Within r2SCAN meta-GGA, BBe2Co5 [I4/mmm] is found to have a crystallographic density D_x of 7.54 g/cm³, an E_coh of 4.69 eV per atom and a DOS(E_F) of 0.30 per eV per atom. NaCuMn2O6 [Cmcm] was studied in r2SCAN+rVV10 (remark: the magnetic order is undecided), where its total magnetic moment per atom equals 0.00 μB/atom. Within PBE0, Cs2PbCdF6 [Fm-3m] is found to have a theoretical E_g of 5.93 eV. Al4C4Zr [R-3m] was studied in r2SCAN meta-GGA, where its bulk modulus B equals 185 GPa. nitratine (NaNO3) [R-3c] was studied in r2SCAN meta-GGA, where its ΔE_f equals -1.00 eV per atom. Experiment gives it a formation enthalpy of -467.85 kJ/mol, or -0.96979 eV/atom (298 K). Within r2SCAN+rVV10, KO6RuSrTi [F-43m] is found to have a crystallographic density D_x of 5.25 g/cm³ and an E_coh of 5.65 eV per atom. Within r2SCAN meta-GGA, ε-NiIn [P6/mmm] is found to have a total magnetic moment per atom of 0.00 μB/atom. BeCN2 [P63mc] was studied in r2SCAN+rVV10, where its ΔE_f equals -0.52 eV per atom. CrO3V [R3c] was studied in HSE06 hybrid DFT, where its E_g (HSE06) equals 2.13 eV. SrSiB2N4 [P31c] was studied in r2SCAN meta-GGA, where its total magnetic moment per atom equals 0.00 μB/atom. CrGa2SbTe3 [R3m] was studied in r2SCAN+rVV10, where its ΔE_f equals -0.34 eV per atom. CoFeNiO4 [Imma] was studied in r2SCAN+U, where its total magnetic moment per atom equals 0.43 μB/atom. Within r2SCAN meta-GGA, CoGa2Mn5 [P-4m2] is found to have a total magnetic moment per atom of 0.20 μB/atom. RaThBr6 [Pc] was studied in r2SCAN+rVV10, where its total magnetic moment per atom equals 0.00 μB/atom. Within r2SCAN+rVV10, Br3Mg2MnP [P3m1] is found to have a total magnetic moment per atom of 0.00 μB/atom. Cu2Na3P3Si [Pmmn] was studied in r2SCAN+rVV10, where its total magnetic moment per atom equals 0.00 μB/atom. Within r2SCAN meta-GGA, AgSnY [P63mc] is found to have a total magnetic moment per atom of 0.00 μB/atom. Within r2SCAN meta-GGA, ClILa [C2/m] (remark: the magnetic order is undecided) is found to have a total magnetic moment per atom of 0.00 μB/atom. Ca3Cl9Sb [Pm-3m] was studied in r2SCAN+rVV10, where its total magnetic moment per atom equals 0.00 μB/atom. CaO4Y2 [Fd-3m] was studied in DFT (PBE), where its crystallographic density D_x equals 4.17 g/cm³, its decomposition energy (negative if stable) equals 37 meV per atom and its E_coh equals 6.61 eV per atom. C2Nb4Te3 [P-6m2] was studied in DFT (PBE), where its crystallographic density D_x equals 7.23 g/cm³, its E_coh equals 6.09 eV per atom and its DOS(E_F) equals 0.85 per eV per atom. PtRb2S2 [Immm] was studied in r2SCAN meta-GGA, where its ΔE_f equals -1.10 eV per atom. Within DFT (PBE), FNa4O4V [P21] is found to have a total magnetic moment per atom of 0.00 μB/atom. Cs2KO6Os [Pmn21] was studied in r2SCAN meta-GGA (remark: the magnetic order is undecided), where its total magnetic moment per atom equals 0.10 μB/atom. GeIIr [Pca21] was studied in DFT (PBE), where its volume per atom equals 21.6 Å^3/atom. Within r2SCAN meta-GGA, Co3Fe3P2Si [P-62m] is found to have a volume per atom of 11.1 Å^3/atom. MnNiSi [Pnma] was studied in r2SCAN meta-GGA, where its largest atomic magnetic moment equals 3.15 μB, its μ_0M_s equals 0.99 T and its magnitude of the spin polarization at the Fermi level equals 10 %. In experiments on it, the saturation moment per atom is 0.837 μB (orthorhombic Co2P type, powder, Faraday method). AlBBeO4 [I212121] was studied in r2SCAN meta-GGA, where its ΔE_f equals -2.84 eV per atom. Within r2SCAN+U, F6MnPd2 [R3] is found to have a largest atomic magnetic moment of 4.21 μB, a μ_0M_s of 0.44 T and a ferromagnetic stabilization energy relative to the lowest competing magnetic order of 15 meV per magnetic atom. Li2MnO4V [Imma] was studied in r2SCAN+rVV10, where its largest atomic magnetic moment equals 3.26 μB and its μ_0M_s equals 0.00 T. Within r2SCAN meta-GGA, Al11Ti5 [I-4m2] is found to have a crystallographic density D_x of 3.56 g/cm³, a decomposition energy (negative if stable) of 9 meV per atom, an E_coh of 4.39 eV per atom and a DOS(E_F) of 0.35 per eV per atom. Within r2SCAN+rVV10, RbTe2Y [P-3m1] is found to have a ΔE_f of -1.64 eV per atom.